- YAl3N4 (#65), ε_biax = +3% in the (001) plane, all other strains zero: PBE energy relative to the unstrained cell 28.65 meV/atom, mean in-plane stress, positive in tension 14.32 GPa
- Li2Co3TaO8 (#166), -1% [0001] uniaxial strain: PET-MAD-S 1.6 (machine-learned potential) energy relative to the unstrained cell 0.630 meV/atom, uniaxial stress, positive in tension -2.160 GPa
- SiO2 (#64), +1% [010] uniaxial strain: BKS (force field) energy relative to the unstrained cell 0.363 meV/atom, uniaxial stress, positive in tension 0.743 GPa
- Pt3Ta2Se8 (Pbam), -3% biaxial strain in the (001) plane, other dimensions held: SevenNet-0+D3(BJ) (machine-learned potential) energy relative to the unstrained cell 17.96 meV/atom, mean in-plane stress, positive in tension -5.239 GPa
- YNbO4 (P21), -1% biaxial strain in the (001) plane: PET-OMat-S (machine-learned potential) energy relative to the unstrained cell 2.337 meV/atom, mean in-plane stress, positive in tension -3.062 GPa
- Hf4CrN5 (#87), biaxially strained by -3% in the (001) plane: MACE-MPA-0 (machine-learned potential) energy relative to the unstrained cell 33.80 meV/atom, mean in-plane stress, positive in tension -18.17 GPa
- rock-salt TiN (#225), biaxially strained by +0.75% in the (001) plane: PET-OMat-S (machine-learned potential) energy relative to the unstrained cell 2.004 meV/atom, mean in-plane stress, positive in tension 4.308 GPa
- MoSi2C3 (#156), ε_biax = +1.5% in the (0001) plane, all other strains zero: PET-OMat-S (machine-learned potential) energy relative to the unstrained cell 7.479 meV/atom, mean in-plane stress, positive in tension 6.633 GPa
- rock-salt MgO, +2% [111] uniaxial strain: PET-MAD-S 1.6 (machine-learned potential) energy relative to the unstrained cell 4.177 meV/atom, uniaxial stress, positive in tension 7.136 GPa
- WSiGe (#153), -1.5% [0001] uniaxial strain: MACE-MPA-0 (machine-learned potential) energy relative to the unstrained cell 2.950 meV/atom, uniaxial stress, positive in tension -4.500 GPa
- NbPF (#65), uniaxially strained by -3.6% along [010], zero transverse strain: PBEsol (remark: doubtful) energy relative to the unstrained cell 27.74 meV/atom
- Mn2SbPb (#187), biaxially strained by -1% in the (0001) plane: PET-OMat-S (machine-learned potential) energy relative to the unstrained cell 0.978 meV/atom, mean in-plane stress, positive in tension -0.691 GPa
- PtPd2NiSi4 (#6), ε_biax = +3% in the (001) plane, all other strains zero: PBEsol (remark: doubtful) energy relative to the unstrained cell 29.08 meV/atom
- PbCaTi2O6 (#160), biaxially strained by -2% in the (0001) plane: PBEsol energy relative to the unstrained cell 10.69 meV/atom, mean in-plane stress, positive in tension -7.039 GPa
- SnGeSi2O8 (#47), +0.8% [010] uniaxial strain: MACE-MPA-0+D3(BJ) (machine-learned potential) energy relative to the unstrained cell 0.871 meV/atom, uniaxial stress, positive in tension 3.631 GPa
- TiO2(B), ε_biax = +2.4% in the (001) plane, all other strains zero: Buckingham (force field) energy relative to the unstrained cell 16.96 meV/atom, mean in-plane stress, positive in tension 8.820 GPa
- Sr2HfTiO6 (#123), biaxially strained by +3% in the (001) plane: RPBE energy relative to the unstrained cell 23.68 meV/atom, mean in-plane stress, positive in tension 8.788 GPa
- TiRu2IrO8 (#10), +1.6% [100] uniaxial strain: r²SCAN+rVV10 (remark: doubtful: it includes the strain energy of another functional's geometry) energy relative to the unstrained cell 2.579 meV/atom
- MnCoTe2 (#51), biaxially strained by -1% in the (001) plane: SevenNet-l3i5 (machine-learned potential) energy relative to the unstrained cell 2.222 meV/atom, mean in-plane stress, positive in tension -2.076 GPa
- TlSe-type InGaSe2 (I4/mcm), -4.5% biaxial strain in the (100) plane, other dimensions held: PBE energy relative to the unstrained cell 28.37 meV/atom, mean in-plane stress, positive in tension -4.089 GPa
- BN (#187), biaxially strained by +2% in the (0001) plane: GFN1-xTB (tight binding) energy relative to the unstrained cell 23.42 meV/atom, mean in-plane stress, positive in tension 19.39 GPa
- Ga4P2AsSb (#82), biaxially strained by +0.8% in the (110) plane: PET-MAD-S 1.6+D3(BJ) (machine-learned potential) energy relative to the unstrained cell 1.476 meV/atom, mean in-plane stress, positive in tension 1.232 GPa
- shandite (Ni3Pb2S2), ε_biax = +2% in the (0001) plane, all other strains zero: PET-OMat-S (machine-learned potential) energy relative to the unstrained cell 5.645 meV/atom, mean in-plane stress, positive in tension 2.371 GPa
- Mg6O5S (#10), uniaxially strained by -2.25% along [010], zero transverse strain: PBEsol energy relative to the unstrained cell 5.201 meV/atom, uniaxial stress, positive in tension -6.789 GPa
- MnGaGe (#129), biaxially strained by +1% in the (100) plane: PET-OMat-S (machine-learned potential) energy relative to the unstrained cell 1.353 meV/atom, mean in-plane stress, positive in tension 1.433 GPa
- ordered WS0.25Se1.75 (#156), biaxially strained by +2% in the (0001) plane: GFN1-xTB (tight binding) energy relative to the unstrained cell 9.319 meV/atom, mean in-plane stress, positive in tension 3.862 GPa
- CuBiOTe (#129), biaxially strained by +1% in the (001) plane: r2SCAN energy relative to the unstrained cell 1.461 meV/atom, mean in-plane stress, positive in tension 1.255 GPa
- ordered MoS1.5Te0.5 (#156), +4.5% [0001] uniaxial strain: PBE+D3(BJ) energy relative to the unstrained cell 5.726 meV/atom, uniaxial stress, positive in tension 2.056 GPa
- ordered AlP0.5As0.5 (#156), biaxially strained by +1.5% in the (0001) plane: PBEsol energy relative to the unstrained cell 5.002 meV/atom, mean in-plane stress, positive in tension 2.466 GPa
- Mg3Zn2CdS3Se3 (#157), uniaxially strained by +2.4% along [0001], zero transverse strain: PET-OMAD-S (machine-learned potential) energy relative to the unstrained cell 3.550 meV/atom, uniaxial stress, positive in tension 2.048 GPa
- Nb2WMo2 (#166), biaxially strained by -2% in the (0001) plane: PET-OMAD-S (machine-learned potential) energy relative to the unstrained cell 10.67 meV/atom, mean in-plane stress, positive in tension -5.304 GPa
- gahnite (ZnAl2O4), ε_biax = +3% in the (001) plane, all other strains zero: PBE energy relative to the unstrained cell 20.79 meV/atom, mean in-plane stress, positive in tension 10.98 GPa